At the HSE level, a (010) film of Hf2TiIrO8 (t_film ≈ 10 Å, surface ∥ parent {110}_tet, S replacing the outermost O) (remark: doubtful) shows a work function φ of 5.84 eV. At the GGA-PBEsol level, a Ba2Se3(001) slab [P-1] (19.5 Å slab) shows a conduction band minimum below the vacuum level of 2.53 eV. At the GGA-PBEsol level, a Sr2CdO3(11-20) slab [P-3m1] (10.6 Å slab) shows a conduction band minimum below the vacuum level of 2.18 eV. According to BLYP, the (11-20) surface of Nb2CSb [R-3m] (9.8 Å film) has a D(E) averaged from about 0.2 eV below to about 0.2 eV above EF of 0.715 states/eV per atom. According to GGA-PBEsol, In5Ga2P6As [P1] has a computed largest energy gap near the Fermi level of 0.638 eV and a computed HOMO-LUMO gap of 0.638 eV. According to r²SCAN, Zr2AuAg [P4mm] has a mean atomic volume of 19.9 A^3/atom. At the PET-MAD-S 1.6 (machine-learned potential) level, Ag substituting for Sc in Sc2C [P-3m1] (1 in 18) shows a substitution energy of 1.86 eV. At the HSE level, the (110) surface of PdAuSn [I4mm] (10.0 Å film) (remark: doubtful: it includes the strain energy of another functional's geometry) shows a surface energy γ of 0.50 J/m². At the HSE12s+SOC level, a Ba2CaMoO6(010) slab [C2/m] (11.7 Å slab) shows a computed bandgap of 3.60 eV. According to r²SCAN, Cd substituting for Hg in Cs2CrHg2Br4 [I4/mmm] (1 out of 8) has a net magnetic moment of the simulation cell (spin only) of 16 Bohr magnetons and a largest atomic spin magnetic moment of 3.627 Bohr magnetons. At the PBEsol+DMFT level, Ru2Ni3Al5 [Cmmm] shows a largest long-lived d-shell local moment in the paramagnetic state of 0.102 Bohr magnetons, an instantaneous d-shell moment (maximum over sites) of 1.347 Bohr magnetons and a quasiparticle mass renormalization of 1.202. According to PET-OMat-S (machine-learned potential), Mg substituting for Si in CoNiSi [Pnma] (1 in 8) has a substitution energy of 1.87 eV.